Computed values

r2SCAN run on monoclinic Nb6C5 (C2/m, #12), isolated Pd solute atom finished: solution energy of Pd on the C site = 3.25 eV, ΔH_sol(Pd on C site) at saturation = 3.76 eV, volume change per Pd atom substituting for C = 11.9 Å³